DFT results

We ran r²SCAN on a (111)-oriented film of Mg₃Ga (approximately 12 Å thick, with In on the outermost Ga sites) and found that its workfunction is 3.81 eV.
When a neutral barium vacancy defect in BaYF₅ (P4/mmm) (28-atom supercell, referenced to the pure elements) is calculated with SOGGA (remark: doubtful: it includes the strain energy of another functional's geometry), the formation energy E_f is 13.32 eV.
We ran r²SCAN on an arsenic dopant on a selenium site in YAgSSe (P2₁) (substituted fraction x = 1/8) and found that its largest on-site spin moment is 0.236 μB.
When InAu₂Sb(1 0 0) surface (Pmmn) (4.4 Å thick film) is calculated with r2SCAN+rVV10 (remark: doubtful: it includes the strain energy of another functional's geometry), the specific surface energy is 0.80 J/m2.
When YPtAg(0 1 0) surface (Cmcm) (14.3 Å thick film) is calculated with r²SCAN, the workfunction is 2.64 eV.
We ran r²SCAN on NaInSe₂(112̄0) surface (R3̄m) (7.9 Å thick film) and found that its conduction band minimum below the vacuum level is 3.35 eV.
When an ultrathin sheet of WSTe is calculated with rev-vdW-DF2, the E_vac − E_VBM is 5.03 eV.
We ran r2SCAN+D3(BJ) on a neutral Mo vacancy in MoSi (P4/nmm) (32-atom cell, Mo-rich) and found that its formation energy E_f is 3.73 eV.
When Hf₂ZrTiSe₈ (C2/m) is calculated with PET-OMAD-S+D3(BJ) (machine-learned potential) (remark: without LO-TO splitting), the highest-frequency Γ mode without LO–TO splitting is 269 cm-1.
When a neutral Sc-on-In antisite in ScInAl6N8 (P3m1) (64-atom cell, from the pure elements) is calculated with r²SCAN, the formation energy E_f is -4.10 eV.
When CdHgZn3Te5 (Cm) is calculated with PBEsol, the heat of formation is -0.34 eV per atom.
When HfZr2AlC (Cmc21) is calculated with HSE06 (remark: doubtful: it includes the strain energy of another functional's geometry), the energy of mixing ΔE_mix (reference states: Zr₃AlC and Hf₃AlC, both in space group Cmcm) is -0.630 meV atom⁻¹.